* reaction of the OH⁻ anion with SiH2(GeH3)–GeH3 (model compound for SiGe) that cleaves the Si–Ge linkage in water, microsolvated with 1 extra H2O, 1 mol·L⁻¹ etchant, associative (via adduct): ωB97M-V/SMD//B3LYP-D4 (remark: this method missed its lab check; the change with temperature is unreliable; with so few waters the barrier may be far off; ωB97M-V's barriers for Ge and SiGe are far above those from measured etch rates) ΔG‡(80 °C, largest rise from reactants or any earlier minimum) 46.8 kJ mol⁻¹, common logarithm of the transition-state theory (TST) rate per bond per second in 1 molar etchant at 80 °C 5.9
* the aqueous cleavage of the Si-N bond of Si(OPO(OH)2)(OH)2-NHSiH3 (a cluster model of nitride in phosphoric acid) by water (helped by NH3), 3 further explicit waters, etchant at 1 mol/L, associative path: ωB97M-V/SMD//B3LYP-D4 (remark: this method missed its lab check; the change with temperature is unreliable; ωB97M-V's Si-N barriers are far below those from measured etch rates) ΔG‡(80 °C, largest rise from reactants or any earlier minimum) 53.7 kJ mol⁻¹, common logarithm of the transition-state theory (TST) rate per bond per second in 1 molar etchant at 80 °C 4.9
* NH3-assisted hydrolysis of the Si–Si bond in the silicon cluster model SiH2(OH)-SiH3 in aqueous solution, associative pathway, 3 additional explicit waters, etchant concentration 1 mol/L: ωB97M-V/SMD//B3LYP-D4 (remark: this method missed its lab check; the change with temperature is unreliable) ΔG‡(80 °C, largest rise from reactants or any earlier minimum) 63.3 kJ mol⁻¹, common logarithm of the transition-state theory (TST) rate per bond per second in 1 molar etchant at 80 °C 3.5
* aqueous-phase reaction of NH2O⁻ with SiH2(OH)-SiH3 (Si cluster model) that breaks the Si-Si bond, associative pathway, 3 additional explicit waters, etchant concentration 1 mol/L: ωB97M-V/SMD//B3LYP-D4 (remark: this method missed its lab check; the change with temperature is unreliable) ΔG‡(80 °C, largest rise from reactants or any earlier minimum) 28.5 kJ mol⁻¹, common logarithm of the transition-state theory (TST) rate per bond per second in 1 molar etchant at 80 °C 8.6
* reaction of H3O⁺(aq) with the Ga2O3 model cluster Ga(OH)2(H2O)-OGa(OH)2(H2O) that hydrolyzes the Ga–O bond, with 3 extra water molecules treated explicitly, 1 mol L⁻¹ etchant, via hydrolysis: ωB97M-V/SMD//B3LYP-D4 (remark: this method missed its lab check; the change with temperature is unreliable; the metal has fewer neighbors than in many solids, so may react far more easily than its film; the metal may hold too few waters; ωB97M-V's barriers on metals are below measured ones; forms with a further bridge, which can be much lower, were left out) ΔG‡(80 °C, largest rise from reactants or any earlier minimum) 43.2 kJ mol⁻¹, common logarithm of the transition-state theory (TST) rate per bond per second in 1 molar etchant at 80 °C 6.5, ΔG‡(160 °C, largest rise from reactants or any earlier minimum) 52.0 kJ mol⁻¹, common logarithm of the transition-state theory (TST) rate per bond per second in 1 molar etchant at 160 °C 6.7
* aqueous cleavage of the Ga-O bond of Ga(OH)2(H2O)-OZn(OH)(H2O)2 (a cluster model of an oxide of In, Ga, Zn or Sn, such as IGZO or ITO) by oxalic acid, 3 additional explicit water molecules, 1 M etchant, pathway in which the metal first binds the incoming group: ωB97M-V/SMD//B3LYP-D4 (remark: this method missed its lab check; the change with temperature is unreliable; the metal has fewer neighbors than in many solids, so may react far more easily than its film; the metal may hold too few waters; ωB97M-V's barriers on metals are below measured ones; forms with a further bridge, which can be much lower, were left out) ΔG‡(80 °C, largest rise from reactants or any earlier minimum) 52.7 kJ mol⁻¹, common logarithm of the transition-state theory (TST) rate per bond per second in 1 molar etchant at 80 °C 5.1
* Si–N bond cleavage by aqueous H2F3⁻ in the silicon nitride cluster model Si(OH)3-NHSi(OH)3, associative pathway, 3 additional explicit waters, etchant concentration 1 mol/L: ωB97M-V/SMD//B3LYP-D4 (remark: this method missed its lab check; the change with temperature is unreliable; ωB97M-V's Si-N barriers are far below those from measured etch rates) ΔG‡(80 °C, largest rise from reactants or any earlier minimum) 50.0 kJ mol⁻¹, common logarithm of the transition-state theory (TST) rate per bond per second in 1 molar etchant at 80 °C 5.5
* aqueous Si-N bond-breaking etch reaction between two HF molecules and the Si(OH)F2-NHSiH3 cluster model of SiN_x, associative route in 1 M pre-associated etchant with 3 extra explicit solvent waters: ωB97M-V/SMD//B3LYP-D4 (remark: this method missed its lab check; the change with temperature is unreliable; ωB97M-V's Si-N barriers are far below those from measured etch rates) ΔG‡(80 °C, largest rise from reactants or any earlier minimum) 49.7 kJ mol⁻¹, log₁₀(k_TST/s⁻¹) per bond (80 °C, [preassociated etchant] = 1 M) 5.5
* reaction of In(OH)2(H2O)-OSn(OH)3 with HF2⁻ in water breaking the In-O bond (cluster model of an In, Ga, Zn or Sn oxide such as IGZO or ITO), 3 additional explicit water molecules, 1 M etchant, pathway in which the metal first binds the incoming group: ωB97M-V/SMD//B3LYP-D4 (remark: this method missed its lab check; the change with temperature is unreliable; the metal has fewer neighbors than in many solids, so may react far more easily than its film; the metal may hold too few waters; ωB97M-V's barriers on metals are below measured ones; forms with a further bridge, which can be much lower, were left out) ΔG‡(80 °C, largest rise from reactants or any earlier minimum) 54.2 kJ mol⁻¹, common logarithm of the transition-state theory (TST) rate per bond per second in 1 molar etchant at 80 °C 4.9
* the aqueous cleavage of the Si-H bond of SiH(OH)2-H by F⁻, 3 further explicit waters, etchant at 1 mol/L, associative path: ωB97M-V/SMD//B3LYP-D4 (remark: this method missed its lab check; the change with temperature is unreliable) ΔG‡(80 °C, largest rise from reactants or any earlier minimum) 85.3 kJ mol⁻¹, common logarithm of the transition-state theory (TST) rate per bond per second in 1 molar etchant at 80 °C 0.3
* the aqueous oxidation of the Si-Si bond of SiH(SiH3)F-SiH3 (a cluster model of silicon) by ClO⁻, 3 further explicit waters, etchant at 1 mol/L, multistep oxidation: ωB97M-V/SMD//B3LYP-D4 (remark: this method missed its lab check; the change with temperature is unreliable; only the oxidant's O transfer was searched, and its Cl transfer may be much faster) ΔG‡(80 °C, largest rise from reactants or any earlier minimum) 45.4 kJ mol⁻¹, common logarithm of the transition-state theory (TST) rate per bond per second in 1 molar etchant at 80 °C 6.2
* the aqueous cleavage of the Si-N bond of Si(OSiH3)(NH2)2-NHSiH3 (a cluster model of silicon oxynitride) by H2F3⁻, 3 further explicit waters, etchant at 1 mol/L, associative path: ωB97M-V/SMD//B3LYP-D4 (remark: this method missed its lab check; the change with temperature is unreliable; probably overstates the barrier, as another protonated group would leave first; ωB97M-V's Si-N barriers are far below those from measured etch rates) ΔG‡(80 °C, largest rise from reactants or any earlier minimum) 58.4 kJ mol⁻¹, common logarithm of the transition-state theory (TST) rate per bond per second in 1 molar etchant at 80 °C 4.2
* Si(OH)F-Si bond along an edge of a ten-atom silicon cage with H caps, as on Si(100), under aqueous H2O2/HCl oxidation, 3 additional explicit water molecules, 1 M preassociated etchant, stepwise oxidation: ωB97M-V/SMD//B3LYP-D4 (remark: this method missed its lab check; the change with temperature is unreliable) ΔG‡(80 °C, largest rise from reactants or any earlier minimum) 80.2 kJ mol⁻¹, log₁₀(k_TST/s⁻¹) per bond (80 °C, [preassociated etchant] = 1 M) 1.0
* Si-Si bond cleavage in SiF3-SiH2OH (a cluster model of silicon) by F⁻ in aqueous solution, associative pathway, 3 additional explicit waters, etchant concentration 1 mol/L: ωB97M-V/SMD//B3LYP-D4 (remark: this method missed its lab check; the change with temperature is unreliable) ΔG‡(80 °C, largest rise from reactants or any earlier minimum) 81.4 kJ mol⁻¹, common logarithm of the transition-state theory (TST) rate per bond per second in 1 molar etchant at 80 °C 0.8
* wet-etch step in which aqueous HCl breaks the Sn-O bond of Sn(OH)3-OIn(OH)2(H2O) (cluster model of an IGZO- or ITO-type oxide of In, Ga, Zn or Sn), microsolvated by 3 additional H2O, c(preassociated etchant) = 1 mol/L, entering ligand first adds to the metal center: ωB97M-V/SMD//B3LYP-D4 (remark: this method missed its lab check; the change with temperature is unreliable; the metal has fewer neighbors than in many solids, so may react far more easily than its film; the metal may hold too few waters; ωB97M-V's barriers on metals are below measured ones; forms with a further bridge, which can be much lower, were left out) ΔG‡(80 °C, largest rise from reactants or any earlier minimum) 51.0 kJ mol⁻¹, log₁₀(k_TST/s⁻¹) per bond (80 °C, [preassociated etchant] = 1 M) 5.3
* Zn–S bond oxidation in Zn(OH)(H2O)2-SH (ZnS cluster model) by aqueous Br2, 3 extra explicit H2O, [etchant] = 1 M, multistep oxidation pathway: ωB97M-V/SMD//B3LYP-D4 (remark: this method missed its lab check; the change with temperature is unreliable; the metal has fewer neighbors than in many solids, so may react far more easily than its film; the metal may hold too few waters; ωB97M-V's barriers on metals are below measured ones) ΔG‡(80 °C, largest rise from reactants or any earlier minimum) 51.2 kJ mol⁻¹, common logarithm of the transition-state theory (TST) rate per bond per second in 1 molar etchant at 80 °C 5.3
* the aqueous cleavage of the Si-Si bond of SiH3-SiH3 (a cluster model of silicon) by F⁻, no further explicit waters, etchant at 1 mol/L, associative path: ωB97M-V/SMD//B3LYP-D4 (remark: this method missed its lab check; the change with temperature is unreliable; rough, as its top isn't a saddle; with so few waters the barrier may be far off) ΔG‡(80 °C, largest rise from reactants or any earlier minimum) 32.4 kJ mol⁻¹, common logarithm of the transition-state theory (TST) rate per bond per second in 1 molar etchant at 80 °C 8.1
* breaking of the boron–oxygen bond of B(OH)2–OSi(OH)3, a molecular model of borosilicate glass, by the F⁻ anion in water, associative pathway, 6 additional explicit waters, etchant concentration 1 mol/L: ωB97M-V/SMD//B3LYP-D4 (remark: this method missed its lab check; the change with temperature is unreliable) ΔG‡(80 °C, largest rise from reactants or any earlier minimum) 58.1 kJ mol⁻¹, common logarithm of the transition-state theory (TST) rate per bond per second in 1 molar etchant at 80 °C 4.3
* W-O bond cleavage in WO2(OH)-OWO2OH by (COOH)2(aq), with WO2(OH)-OWO2OH as a model cluster for WO3, 3 additional explicit water molecules, 1 M etchant, pathway in which the metal first binds the incoming group: ωB97M-V/SMD//B3LYP-D4 (remark: this method missed its lab check; the change with temperature is unreliable; the metal has fewer neighbors than in many solids, so may react far more easily than its film; the metal may hold too few waters; ωB97M-V's barriers on metals are below measured ones; forms with a further bridge, which can be much lower, were left out) ΔG‡(80 °C, largest rise from reactants or any earlier minimum) 37.2 kJ mol⁻¹, common logarithm of the transition-state theory (TST) rate per bond per second in 1 molar etchant at 80 °C 7.4
* Ge-O bond breaking in the cluster Ge(GeH3)(OH)2-OGeH3, modelling the native oxide of germanium, by HF2⁻ in aqueous solution, associative pathway, 3 additional explicit waters, etchant concentration 1 mol/L: ωB97M-V/SMD//B3LYP-D4 (remark: this method missed its lab check; the change with temperature is unreliable) ΔG‡(80 °C, largest rise from reactants or any earlier minimum) 52.4 kJ mol⁻¹, common logarithm of the transition-state theory (TST) rate per bond per second in 1 molar etchant at 80 °C 5.1
* aqueous Al-O scission with HCl as the etching species (Al(OH)F(H2O)-OAl(OH)2(H2O) cluster for Al2O3), microsolvated by 3 additional H2O, c(preassociated etchant) = 1 mol/L, entering ligand first adds to the metal center: ωB97M-V/SMD//B3LYP-D4 (remark: this method missed its lab check; the change with temperature is unreliable; the metal has fewer neighbors than in many solids, so may react far more easily than its film; the metal may hold too few waters; ωB97M-V's barriers on metals are below measured ones; forms with a further bridge, which can be much lower, were left out) ΔG‡(80 °C, largest rise from reactants or any earlier minimum) 62.5 kJ mol⁻¹, log₁₀(k_TST/s⁻¹) per bond (80 °C, [preassociated etchant] = 1 M) 3.6
* reaction in water in which H2O2, acting with the F⁻ anion, oxidizes the Si–Ge bond of Si(OH)3-GeH3 (a molecular model of SiGe), 3 additional explicit water molecules, 1 M preassociated etchant, stepwise oxidation: ωB97M-V/SMD//B3LYP-D4 (remark: this method missed its lab check; the change with temperature is unreliable; ωB97M-V's barriers for Ge and SiGe are far above those from measured etch rates) ΔG‡(80 °C, largest rise from reactants or any earlier minimum) 54.5 kJ mol⁻¹, log₁₀(k_TST/s⁻¹) per bond (80 °C, [preassociated etchant] = 1 M) 4.8
* aqueous cleavage of the Si-O bond of the silicon oxynitride cluster model Si(NH2)2(OH)-OSiH3 by OH⁻ with N(CH3)4⁺, associative route in 1 M pre-associated etchant with 3 extra explicit solvent waters: ωB97M-V/SMD//B3LYP-D4 (remark: this method missed its lab check; the change with temperature is unreliable) ΔG‡(80 °C, largest rise from reactants or any earlier minimum) 56.0 kJ mol⁻¹, log₁₀(k_TST/s⁻¹) per bond (80 °C, [preassociated etchant] = 1 M) 4.6
* aqueous-phase reaction in which the ClO⁻ anion oxidizes the Si-H bond of a Si(SiH3)2(OH)-H cluster used to model silicon, 3 extra explicit H2O, [etchant] = 1 M, multistep oxidation pathway: ωB97M-V/SMD//B3LYP-D4 (remark: this method missed its lab check; the change with temperature is unreliable; only the oxidant's O transfer was searched, and its Cl transfer may be much faster) ΔG‡(80 °C, largest rise from reactants or any earlier minimum) 82.0 kJ mol⁻¹, common logarithm of the transition-state theory (TST) rate per bond per second in 1 molar etchant at 80 °C 0.7